Relaxed structures from a DFT study of acetylacetone (enol) adsorbed on bare α-Al2O3(1-102)

They can include metastable forms and reference structures, such as a clean host or a free molecule. Learned potentials proposed many of the starting structures, and made any amorphous part.

A slab (Al60C5H8O92), relaxed in r2SCAN+rVV10 with the first 50 atoms held:
165
Lattice="10.7983 0 0 0.6738 11.2722 0 0 0 30" pbc="T T F"
O 1.942 0.214 5
O 6.597 0.615 5
O 8.556 2.468 5
O 2.412 2.869 5
O 4.371 4.723 5
O 9.026 5.123 5
O 10.985 6.977 5
O 4.841 7.378 5
O 6.8 9.231 5
O 0.657 9.632 5
Al 8.32 0.701 5.405
Al 1.066 1.7 5.405
Al 4.136 2.955 5.405
Al 7.68 3.955 5.405
Al 10.749 5.21 5.405
Al 3.495 6.209 5.405
Al 6.565 7.464 5.405
Al 10.109 8.464 5.405
Al 2.38 9.719 5.405
Al 5.924 10.718 5.405
O 10.227 0.906 5.92
O 4.373 1.151 5.92
O 6.042 3.16 5.92
O 10.987 3.405 5.92
O 1.858 5.415 5.92
O 6.802 5.66 5.92
O 8.472 7.669 5.92
O 2.618 7.914 5.92
O 4.287 9.924 5.92
O 9.231 10.169 5.92
Al 2.884 0.315 6.686
Al 6.163 1.457 6.686
Al 9.498 2.569 6.686
Al 1.978 3.712 6.686
Al 5.314 4.824 6.686
Al 8.592 5.966 6.686
Al 1.129 7.078 6.686
Al 4.408 8.221 6.686
Al 7.743 9.333 6.686
Al 11.021 10.475 6.686
O 7.975 1.323 7.135
O 1.775 1.754 7.135
O 3.791 3.577 7.135
O 8.389 4.008 7.135
O 10.404 5.831 7.135
O 4.204 6.263 7.135
O 6.22 8.086 7.135
O 10.818 8.517 7.135
O 2.035 10.34 7.135
O 6.633 10.772 7.135
O 5.487 1.726 8.411
O 10.094 2.151 8.411
O 1.301 3.98 8.412
O 5.909 4.407 8.411
O 7.915 6.235 8.412
O 1.723 6.661 8.413
O 3.733 8.487 8.411
O 8.34 8.915 8.413
O 10.346 10.741 8.412
O 4.154 11.17 8.41
Al 8.593 0.924 8.802
Al 1.105 2.053 8.803
Al 4.407 3.183 8.803
Al 7.717 4.308 8.803
Al 11.023 5.44 8.806
Al 3.533 6.567 8.805
Al 6.835 7.692 8.805
Al 10.151 8.812 8.805
Al 2.656 9.939 8.802
Al 5.962 11.067 8.803
O 7.097 0.094 9.496
O 1.233 0.345 9.495
O 2.91 2.351 9.497
O 7.848 2.599 9.497
O 9.524 4.606 9.495
O 3.663 4.855 9.497
O 5.342 6.861 9.504
O 10.277 7.109 9.504
O 1.158 9.11 9.501
O 6.092 9.363 9.501
Al 3.036 0.642 10.186
Al 6.35 1.767 10.185
Al 9.653 2.899 10.184
Al 2.166 4.026 10.188
Al 5.465 5.155 10.191
Al 8.778 6.28 10.19
Al 1.289 7.405 10.207
Al 4.601 8.529 10.211
Al 7.903 9.657 10.191
Al 11.212 10.782 10.189
O 4.847 0.547 10.578
O 9.46 0.968 10.58
O 0.662 2.801 10.581
O 5.273 3.224 10.58
O 7.275 5.051 10.58
O 1.089 5.479 10.586
O 3.098 7.308 10.583
O 7.697 7.734 10.586
O 9.714 9.557 10.585
O 3.52 9.99 10.576
O 2.358 0.945 11.854
O 6.969 1.369 11.857
O 8.98 3.191 11.856
O 2.782 3.621 11.86
O 4.792 5.45 11.861
O 9.396 5.872 11.856
O 0.625 7.688 11.886
O 5.2 8.148 11.895
O 7.228 9.966 11.854
O 1.037 10.381 11.857
Al 5.439 0.12 12.297
Al 8.781 1.237 12.298
Al 1.255 2.386 12.302
Al 4.596 3.493 12.3
Al 7.869 4.632 12.299
Al 0.418 5.762 12.317
Al 3.696 6.924 12.324
Al 7 8.008 12.314
Al 10.321 9.119 12.307
Al 2.855 10.223 12.302
O 10.571 1.545 13.069
O 4.721 1.793 13.066
O 6.385 3.796 13.066
O 0.529 4.043 13.077
O 2.201 6.042 13.084
O 7.141 6.297 13.069
O 8.825 8.306 13.059
O 2.949 8.544 13.056
O 4.628 10.581 13.06
O 9.578 10.813 13.065
Al 3.084 0.998 13.553
Al 6.624 1.994 13.573
Al 9.689 3.253 13.578
Al 2.442 4.251 13.582
Al 5.505 5.497 13.577
Al 9.036 6.502 13.566
Al 7.95 10.013 13.567
Al 0.679 11.013 13.561
Al 1.343 7.733 13.688
Al 4.87 8.79 13.74
O 6.386 0.226 14.002
O 8.346 2.08 13.996
O 2.205 2.477 14.001
O 4.165 4.321 14
O 8.805 4.732 13.992
O 10.745 6.585 14.012
O 4.629 6.968 14.013
O 6.631 8.839 13.993
O 11.234 9.254 14.001
O 2.403 11.099 14.002
H 3.138 7.828 15.426
O 4.205 9.123 15.49
O 2.169 7.628 15.597
H 4.435 0.165 15.717
H 10.459 8.178 16.103
C 3.613 9.995 16.18
H 2.862 0.86 16.314
C 3.587 0.046 16.401
C 1.681 8.539 16.476
C 2.384 9.655 16.817
C 11.13 8.2 16.966
H 3.987 0.077 17.42
H 11.133 7.197 17.398
H 1.927 10.36 17.497
H 10.781 8.928 17.694

A slab (Al60C5H8O92), relaxed in r2SCAN+rVV10 with the first 50 atoms held:
165
Lattice="10.7983 0 0 0.6738 11.2722 0 0 0 30" pbc="T T F"
O 1.942 0.214 5
O 6.597 0.615 5
O 8.556 2.468 5
O 2.412 2.869 5
O 4.371 4.723 5
O 9.026 5.123 5
O 10.985 6.977 5
O 4.841 7.378 5
O 6.8 9.231 5
O 0.657 9.632 5
Al 8.32 0.701 5.405
Al 1.066 1.7 5.405
Al 4.136 2.955 5.405
Al 7.68 3.955 5.405
Al 10.749 5.21 5.405
Al 3.495 6.209 5.405
Al 6.565 7.464 5.405
Al 10.109 8.464 5.405
Al 2.38 9.719 5.405
Al 5.924 10.718 5.405
O 10.227 0.906 5.92
O 4.373 1.151 5.92
O 6.042 3.16 5.92
O 10.987 3.405 5.92
O 1.858 5.415 5.92
O 6.802 5.66 5.92
O 8.472 7.669 5.92
O 2.618 7.914 5.92
O 4.287 9.924 5.92
O 9.231 10.169 5.92
Al 2.884 0.315 6.686
Al 6.163 1.457 6.686
Al 9.498 2.569 6.686
Al 1.978 3.712 6.686
Al 5.314 4.824 6.686
Al 8.592 5.966 6.686
Al 1.129 7.078 6.686
Al 4.408 8.221 6.686
Al 7.743 9.333 6.686
Al 11.021 10.475 6.686
O 7.975 1.323 7.135
O 1.775 1.754 7.135
O 3.791 3.577 7.135
O 8.389 4.008 7.135
O 10.404 5.831 7.135
O 4.204 6.263 7.135
O 6.22 8.086 7.135
O 10.818 8.517 7.135
O 2.035 10.34 7.135
O 6.633 10.772 7.135
O 5.483 1.723 8.413
O 10.098 2.151 8.412
O 1.302 3.978 8.414
O 5.909 4.406 8.409
O 7.916 6.236 8.41
O 1.724 6.662 8.412
O 3.732 8.485 8.408
O 8.341 8.918 8.412
O 10.35 10.743 8.414
O 4.149 11.172 8.41
Al 8.592 0.924 8.804
Al 1.108 2.053 8.805
Al 4.407 3.182 8.805
Al 7.717 4.306 8.804
Al 11.021 5.438 8.805
Al 3.534 6.564 8.805
Al 6.837 7.691 8.803
Al 10.15 8.819 8.803
Al 2.664 9.943 8.797
Al 5.953 11.069 8.802
O 7.091 0.095 9.497
O 1.242 0.349 9.515
O 2.91 2.345 9.511
O 7.849 2.597 9.495
O 9.526 4.606 9.494
O 3.66 4.854 9.493
O 5.341 6.858 9.496
O 10.276 7.113 9.498
O 1.162 9.12 9.505
O 6.088 9.363 9.493
Al 3.029 0.649 10.219
Al 6.347 1.766 10.187
Al 9.661 2.901 10.183
Al 2.164 4.026 10.192
Al 5.466 5.154 10.19
Al 8.775 6.283 10.19
Al 1.292 7.404 10.191
Al 4.607 8.516 10.203
Al 7.89 9.659 10.191
Al 11.22 10.785 10.2
O 4.834 0.545 10.59
O 9.46 0.968 10.578
O 0.67 2.79 10.589
O 5.272 3.224 10.575
O 7.278 5.053 10.575
O 1.087 5.48 10.582
O 3.094 7.314 10.588
O 7.69 7.737 10.582
O 9.714 9.566 10.582
O 3.53 9.984 10.559
O 8.977 3.197 11.849
O 7.206 9.967 11.847
O 6.961 1.377 11.852
O 2.786 3.619 11.851
O 4.796 5.448 11.854
O 9.399 5.88 11.853
O 0.614 7.703 11.857
O 5.176 8.148 11.887
O 1.075 10.402 11.886
O 2.356 0.885 11.955
Al 5.41 0.106 12.312
Al 8.755 1.266 12.278
Al 1.273 2.368 12.323
Al 4.598 3.5 12.296
Al 7.869 4.64 12.299
Al 0.412 5.752 12.31
Al 3.722 6.943 12.337
Al 6.963 8.006 12.314
Al 10.277 9.097 12.286
Al 2.91 10.206 12.252
O 8.811 8.301 13.04
O 9.546 10.821 13.031
O 10.555 1.546 13.058
O 4.736 1.805 13.07
O 6.389 3.798 13.065
O 0.526 4.049 13.067
O 2.203 6.066 13.077
O 7.143 6.293 13.061
O 2.922 8.574 13.116
O 4.57 10.576 13.099
Al 11.344 11.01 13.535
Al 6.614 1.99 13.579
Al 9.687 3.256 13.575
Al 2.442 4.27 13.568
Al 5.513 5.486 13.577
Al 9.037 6.51 13.575
Al 1.31 7.772 13.602
Al 7.927 10.004 13.565
Al 3.18 1.04 13.723
Al 4.865 8.766 13.903
O 6.37 0.217 13.985
O 8.34 2.079 13.986
O 2.198 2.507 13.976
O 4.163 4.322 13.987
O 8.813 4.738 13.987
O 10.763 6.598 13.995
O 4.638 6.95 13.999
O 6.637 8.822 13.975
O 11.185 9.252 13.975
O 2.211 11.203 14.234
O 3.245 0.431 15.58
O 4.514 9.271 15.603
H 4.446 10.832 15.621
C 2.533 11.231 15.651
H 1.142 1.967 15.847
H 3.503 6.872 16.167
H 10.762 0.703 16.315
C 1.016 1.007 16.343
C 3.383 8.985 16.264
C 2.409 9.907 16.321
C 3.329 7.647 16.92
H 1.5 9.72 16.875
H 1.313 1.077 17.388
H 2.378 7.482 17.424
H 4.142 7.563 17.645

A slab (Al60C5H8O92), relaxed in r2SCAN+rVV10 with the first 50 atoms held:
165
Lattice="10.7983 0 0 0.6738 11.2722 0 0 0 30" pbc="T T F"
O 1.942 0.214 5
O 6.597 0.615 5
O 8.556 2.468 5
O 2.412 2.869 5
O 4.371 4.723 5
O 9.026 5.123 5
O 10.985 6.977 5
O 4.841 7.378 5
O 6.8 9.231 5
O 0.657 9.632 5
Al 8.32 0.701 5.405
Al 1.066 1.7 5.405
Al 4.136 2.955 5.405
Al 7.68 3.955 5.405
Al 10.749 5.21 5.405
Al 3.495 6.209 5.405
Al 6.565 7.464 5.405
Al 10.109 8.464 5.405
Al 2.38 9.719 5.405
Al 5.924 10.718 5.405
O 10.227 0.906 5.92
O 4.373 1.151 5.92
O 6.042 3.16 5.92
O 10.987 3.405 5.92
O 1.858 5.415 5.92
O 6.802 5.66 5.92
O 8.472 7.669 5.92
O 2.618 7.914 5.92
O 4.287 9.924 5.92
O 9.231 10.169 5.92
Al 2.884 0.315 6.686
Al 6.163 1.457 6.686
Al 9.498 2.569 6.686
Al 1.978 3.712 6.686
Al 5.314 4.824 6.686
Al 8.592 5.966 6.686
Al 1.129 7.078 6.686
Al 4.408 8.221 6.686
Al 7.743 9.333 6.686
Al 11.021 10.475 6.686
O 7.975 1.323 7.135
O 1.775 1.754 7.135
O 3.791 3.577 7.135
O 8.389 4.008 7.135
O 10.404 5.831 7.135
O 4.204 6.263 7.135
O 6.22 8.086 7.135
O 10.818 8.517 7.135
O 2.035 10.34 7.135
O 6.633 10.772 7.135
O 5.484 1.726 8.413
O 10.09 2.151 8.41
O 1.306 3.979 8.408
O 5.909 4.404 8.415
O 7.915 6.23 8.412
O 1.726 6.661 8.411
O 3.734 8.492 8.411
O 8.34 8.914 8.41
O 10.345 10.744 8.412
O 4.152 11.173 8.413
Al 8.594 0.93 8.806
Al 1.099 2.062 8.799
Al 4.407 3.184 8.806
Al 7.721 4.306 8.805
Al 11.026 5.429 8.803
Al 3.535 6.558 8.805
Al 6.841 7.685 8.803
Al 10.149 8.812 8.804
Al 2.651 9.947 8.801
Al 5.963 11.072 8.803
O 7.093 0.097 9.496
O 1.235 0.351 9.501
O 2.911 2.356 9.51
O 7.845 2.6 9.5
O 9.527 4.601 9.497
O 3.661 4.852 9.51
O 5.343 6.855 9.496
O 10.277 7.104 9.496
O 1.157 9.116 9.495
O 6.094 9.363 9.496
Al 3.034 0.649 10.192
Al 6.348 1.774 10.191
Al 9.643 2.898 10.206
Al 2.178 4.021 10.217
Al 5.482 5.145 10.197
Al 8.781 6.266 10.197
Al 1.281 7.405 10.188
Al 4.599 8.531 10.181
Al 7.902 9.661 10.182
Al 11.205 10.79 10.188
O 4.843 0.542 10.582
O 9.461 0.972 10.587
O 0.661 2.805 10.559
O 5.26 3.223 10.59
O 7.289 5.04 10.59
O 1.094 5.475 10.58
O 3.096 7.315 10.573
O 7.707 7.729 10.579
O 9.708 9.564 10.579
O 3.516 9.992 10.581
O 0.606 7.718 11.848
O 2.357 0.964 11.875
O 6.96 1.367 11.856
O 9.014 3.169 11.89
O 2.749 3.595 11.938
O 4.793 5.449 11.852
O 9.408 5.866 11.859
O 5.217 8.132 11.852
O 7.235 9.951 11.853
O 1.033 10.388 11.857
Al 5.468 0.119 12.285
Al 8.802 1.289 12.331
Al 1.224 2.43 12.259
Al 4.562 3.501 12.323
Al 7.919 4.583 12.328
Al 0.415 5.709 12.305
Al 3.696 6.888 12.289
Al 7.033 7.993 12.302
Al 10.298 9.145 12.302
Al 2.826 10.228 12.288
O 2.203 6.095 13.03
O 4.637 10.552 13.047
O 10.611 1.531 13.096
O 4.692 1.785 13.079
O 6.391 3.789 13.065
O 0.564 4.02 13.066
O 7.15 6.299 13.066
O 8.817 8.308 13.073
O 2.971 8.558 13.069
O 9.581 10.815 13.075
Al 3.126 0.907 13.541
Al 6.613 1.992 13.575
Al 5.525 5.495 13.57
Al 9.05 6.494 13.576
Al 1.326 7.753 13.557
Al 4.874 8.744 13.577
Al 7.943 10.016 13.58
Al 0.685 11.009 13.582
Al 9.751 3.22 13.849
Al 2.412 4.39 13.779
O 6.37 0.219 13.984
O 8.318 2.064 14.001
O 4.184 4.324 13.977
O 8.804 4.742 14.006
O 10.777 6.584 13.981
O 4.635 6.981 13.989
O 6.591 8.845 13.991
O 11.256 9.241 13.995
O 2.42 11.092 14.007
O 2.252 2.42 14.135
H 1.574 2.314 14.824
O 10.537 3.026 15.515
O 1.883 4.714 15.478
H 2.647 6.955 16.15
C 1.228 5.37 16.331
H 8.086 3.526 16.428
H 0.952 7.483 16.437
C 10.173 3.752 16.522
C 1.72 6.744 16.687
C 10.884 4.856 16.97
C 8.878 3.377 17.168
H 8.886 2.312 17.407
H 10.46 5.434 17.781
H 1.904 6.827 17.76
H 8.665 3.964 18.059
